DFT results

low-density a-InGaZnO₄ model with ρ = 4.75 g·cm⁻³, O atom (bonded to 2 In, 1 Ga and 1 Zn at 1.90 to 2.30 Å), defect-free, quenched sample 2
functional: r2SCAN meta-GGA
remark: such values missed their lab check; a learned potential made the glass
¹⁷O quadrupole coupling C_Q (eQV_zz/h): -1.05 MHz
asymmetry parameter of the nuclear quadrupole interaction: 0.36

a-In-Zn-O (cation ratio In:Zn = 1:5), O atom (bonded to 2 In and 1 Zn; 2.86 Å from the defect) at an O vacancy holding two H (charge 0; as two H on metals; the missing O was bonded to 3 In; nearest metals In at 2.0 Å, In at 2.3 Å, In at 2.8 Å, Zn at 3.5 Å and Zn at 3.6 Å)
functional: LAK on r²SCAN geometries
remark: such values missed their lab check; a learned potential made the glass
¹⁷O quadrupole coupling C_Q (eQV_zz/h): 4.83 MHz

amorphous InGaZnO_x (In/Ga/Zn molar ratio 1/1/4), O atom (bonded to 1 In and 2 Zn; 3.24 Å from the defect) at an O vacancy (charge +2; the missing O was bonded to 1 In, 1 Ga and 1 Zn; nearest metals In at 2.2 Å, Zn at 2.3 Å, Ga at 2.8 Å, Zn at 3.1 Å and Zn at 3.4 Å)
functional: r2SCAN meta-GGA
remark: such values missed their lab check; a learned potential made the glass
¹⁷O quadrupole coupling C_Q (eQV_zz/h): 4.33 MHz
asymmetry parameter of the nuclear quadrupole interaction: 0.11

amorphous InGaZnO_x (In/Ga/Zn molar ratio 3/1/2), O atom (bonded to 1 In and 2 Zn; 3.13 Å from the defect) at interstitial H (charge +1; as a hydroxyl; nearest metals Ga at 2.7 Å, In at 2.8 Å, In at 2.8 Å, In at 2.8 Å and Zn at 2.9 Å)
functional: LAK on r²SCAN geometries
remark: such values missed their lab check; a learned potential made the glass; includes a lasting rearrangement of the glass
¹⁷O quadrupole coupling C_Q (eQV_zz/h): 4.42 MHz

amorphous InGaZnO_x (In/Ga/Zn molar ratio 1/2/1), O atom (bonded to 2 Ga and 1 Zn; 3.94 Å from the defect) at an O vacancy holding one H (charge +1; as H on metal; the missing O was bonded to 1 In, 1 Ga and 1 Zn; nearest metals Ga at 1.7 Å, Zn at 1.9 Å, In at 2.9 Å, Zn at 3.5 Å and Ga at 3.5 Å)
functional: r2SCAN meta-GGA
remark: such values missed their lab check; a learned potential made the glass; includes a lasting rearrangement of the glass
¹⁷O quadrupole coupling C_Q (eQV_zz/h): 4.40 MHz
asymmetry parameter of the nuclear quadrupole interaction: 0.30

In₂O₃ (amorphous), O atom (bonded to 4 In; 3.69 Å from the defect) at interstitial H (charge -1; as a hydroxyl; nearest metals In at 2.9 Å, In at 2.9 Å, In at 2.9 Å, In at 3.0 Å and In at 3.0 Å)
functional: LAK on r²SCAN geometries
remark: such values missed their lab check; a learned potential made the glass; it may ionize in a larger cell; metals trap two of the electrons, and in HSE06 such forms are almost never as stable as charge +1; includes a lasting rearrangement of the glass
¹⁷O quadrupole coupling C_Q (eQV_zz/h): -2.63 MHz

amorphous InGaZnO_x (In/Ga/Zn molar ratio 4/1/1), O atom (bonded to 3 In at 2.05 to 2.18 Å), defect-free, quenched sample 3
functional: r²SCAN with semicore states
remark: such values missed their lab check; a learned potential made the glass
¹⁷O quadrupole coupling C_Q (eQV_zz/h): 3.43 MHz

amorphous InGaZnO_x (In/Ga/Zn molar ratio 3/1/1), O atom (bonded to 3 In at 2.09 to 2.17 Å), defect-free, quenched sample 1
functional: HSE06 on r²SCAN geometries
remark: such values missed their lab check; a learned potential made the glass
¹⁷O quadrupole coupling C_Q (eQV_zz/h): 4.54 MHz

amorphous InGaZnO_x (In/Ga/Zn molar ratio 4/2/3), O atom (bonded to 2 In and 2 Zn; 2.92 Å from the defect) at an O vacancy holding one H (charge +1; as H on metal; the missing O was bonded to 3 In and 1 Zn; nearest metals In at 2.1 Å, In at 2.3 Å, Zn at 2.4 Å, In at 2.7 Å and Zn at 3.1 Å)
functional: HSE06 on r²SCAN geometries
remark: such values missed their lab check; a learned potential made the glass
¹⁷O quadrupole coupling C_Q (eQV_zz/h): -3.66 MHz

amorphous InGaZnO_x (In/Ga/Zn molar ratio 2/3/1), O atom (bonded to 1 In and 2 Ga; 3.54 Å from the defect) at an O vacancy holding one H (charge +1; as H on metal; the missing O was bonded to 1 In and 2 Ga; nearest metals Ga at 2.0 Å, In at 2.0 Å, Ga at 2.4 Å, Ga at 3.5 Å and Zn at 3.5 Å)
functional: HSE06 on r²SCAN geometries
remark: such values missed their lab check; a learned potential made the glass
¹⁷O quadrupole coupling C_Q (eQV_zz/h): 3.62 MHz

amorphous In-Zn oxide (In:Zn = 5:1), O atom (bonded to 4 In; 3.81 Å from the defect) at interstitial H (charge -1; as a hydroxyl; nearest metals In at 2.7 Å, In at 2.8 Å, In at 2.8 Å, In at 2.8 Å and In at 2.9 Å)
functional: LAK on r²SCAN geometries
remark: such values missed their lab check; a learned potential made the glass; metals trap two of the electrons, and in HSE06 such forms are almost never as stable as charge +1; includes a lasting rearrangement of the glass
¹⁷O quadrupole coupling C_Q (eQV_zz/h): -1.80 MHz

a-Ga-Zn-O (cation ratio Ga:Zn = 2:1), O atom (bonded to 3 Ga at 1.84 to 1.87 Å), defect-free, quenched sample 1
functional: r²SCAN with semicore states
remark: such values missed their lab check; a learned potential made the glass
¹⁷O quadrupole coupling C_Q (eQV_zz/h): 5.89 MHz

amorphous InGaZnO_x (In/Ga/Zn molar ratio 2/1/1), O atom (bonded to 1 In, 1 Ga and 1 Zn; to 2 In, 1 Ga and 1 Zn without the defect; 2.62 Å from the defect) at an O vacancy holding one H (charge -1; as H on metal; the missing O was bonded to 1 In, 1 Ga and 1 Zn; nearest metals In at 2.2 Å, In at 2.6 Å, Ga at 3.3 Å, Zn at 3.6 Å and Ga at 3.8 Å)
functional: r2SCAN meta-GGA
remark: such values missed their lab check; a learned potential made the glass; it may ionize in a larger cell; metals trap two of the electrons, and in HSE06 such forms are almost never as stable as charge +1; includes a lasting rearrangement of the glass
¹⁷O quadrupole coupling C_Q (eQV_zz/h): 6.20 MHz
asymmetry parameter of the nuclear quadrupole interaction: 0.42

amorphous InGaZnO_x (In/Ga/Zn molar ratio 1/3/6), O atom (bonded to 1 In, 1 Ga and 2 Zn; to 1 In, 1 Ga and 1 Zn without the defect; 2.70 Å from the defect) at an O vacancy holding two H (charge 0; as two H on metals; the missing O was bonded to 1 In, 1 Ga and 2 Zn; nearest metals Ga at 1.8 Å, Zn at 1.8 Å, Zn at 2.5 Å, In at 2.9 Å and Zn at 3.5 Å)
functional: r2SCAN meta-GGA
remark: such values missed their lab check; a learned potential made the glass; includes a lasting rearrangement of the glass
¹⁷O quadrupole coupling C_Q (eQV_zz/h): 3.76 MHz
asymmetry parameter of the nuclear quadrupole interaction: 0.37

amorphous In-Zn oxide (In:Zn = 1:1), O atom (bonded to 1 In and 3 Zn; 3.92 Å from the defect) at an O vacancy holding one H (charge -1; as H on metal; the missing O was bonded to 3 In and 1 Zn; nearest metals In at 1.7 Å, In at 2.3 Å, In at 2.5 Å, In at 2.5 Å and Zn at 3.5 Å)
functional: r2SCAN meta-GGA
remark: such values missed their lab check; a learned potential made the glass; it may ionize in a larger cell; metals trap two of the electrons, and in HSE06 such forms are almost never as stable as charge +1; the sign means little, as η is near 1
¹⁷O quadrupole coupling C_Q (eQV_zz/h): -2.48 MHz
asymmetry parameter of the nuclear quadrupole interaction: 0.93

amorphous In-Ga-Zn oxide (In:Ga:Zn = 1:3:2), O atom (bonded to 1 In and 2 Ga; 1.69 Å from the defect) at interstitial H (charge -1; as a hydroxyl; nearest metals Ga at 2.4 Å, Ga at 2.5 Å, Ga at 2.5 Å, Ga at 2.7 Å and In at 3.3 Å)
functional: r2SCAN meta-GGA
remark: such values missed their lab check; a learned potential made the glass; it may ionize in a larger cell; metals trap two of the electrons, and in HSE06 such forms are almost never as stable as charge +1; the sign means little, as η is near 1
¹⁷O quadrupole coupling C_Q (eQV_zz/h): -4.10 MHz
asymmetry parameter of the nuclear quadrupole interaction: 0.92